Computed values

* NbMoW2Ru4Co8 (I4mm): r2SCAN lattice constant a 5.213 Å, c 14.58 Å, calculated density 12.01 g/cm3, ⟨dNN⟩ 2.538 Å, minimum first-shell coordination distance d_min of Nb 2.554 Å, distance from niobium to the furthest atom in its first coordination sphere 2.689 Å
* Ba3Mg3In2Ga (P-62m), +3% biaxial strain in the (11-20) plane: r2SCAN lattice constant a 8.306 Å, c 5.240 Å, calculated density 4.287 g/cm3, ⟨dNN⟩ 3.240 Å, minimum first-shell coordination distance d_min of Ba 3.420 Å, distance from barium to the furthest atom in its first coordination sphere 4.362 Å
* CV2 (P-3m1), -1.2% uniaxial strain along [0001]: r2SCAN lattice constant a 2.883 Å, c 4.448 Å, calculated density 5.907 g/cm3, ⟨dNN⟩ 2.015 Å, minimum first-shell coordination distance d_min of C 2.015 Å, distance from carbon to the furthest atom in its first coordination sphere 2.015 Å; vs lab value: unstrained CV2 (Mo2C type, P-3m1): a = 2.9, c = 4.587 Å, density = 5.75 g/cm³ (x-ray)
* V5Te4 (I4/m): r2SCAN (remark: doubtful) lattice constant a 10.24 Å, c 3.954 Å, calculated density 6.121 g/cm3, ⟨dNN⟩ 2.805 Å, minimum first-shell coordination distance d_min of V 2.799 Å, distance from vanadium to the furthest atom in its first coordination sphere 2.906 Å
* Ba4Zr3O10 (I4/mmm), at 4 GPa: r2SCAN lattice constant a 4.169 Å, c 29.97 Å, calculated density 6.267 g/cm3, ⟨dNN⟩ 2.244 Å, minimum first-shell coordination distance d_min of Zr 2.084 Å, distance from zirconium to the furthest atom in its first coordination sphere 2.111 Å
* A15 Cr3Ge, +0.5% uniaxial strain along [111]: r2SCAN lattice constant a 4.542 Å, calculated density 8.101 g/cm3, ⟨dNN⟩ 2.337 Å, minimum first-shell coordination distance d_min of Ge 2.536 Å, distance from germanium to the furthest atom in its first coordination sphere 2.543 Å, ⟨ε⊥⟩ -0.136 %; vs lab value: unstrained Cr3Ge (cubic, Pm-3n): density = 7.68 g/cm³; unstrained Cr3Ge (β-W type, Pm-3n): a = 4.623 Å
* ordered In0.25Al0.5Ga0.25Sb0.75As0.25 (Pm), -1% biaxial strain in the (001) plane: r2SCAN lattice constant a 7.057 Å, unit cell dimension b 4.293 Å, c 7.562 Å, calculated density 4.920 g/cm3, ⟨dNN⟩ 2.592 Å, minimum first-shell coordination distance d_min of Ga 2.567 Å
* Pd8Zn2Sb (C2/m): r2SCAN lattice constant a 13.86 Å, unit cell dimension b 4.096 Å, c 6.133 Å, calculated density 10.98 g/cm3, ⟨dNN⟩ 2.604 Å, ∠(a, c) of the conventional cell 106.4 deg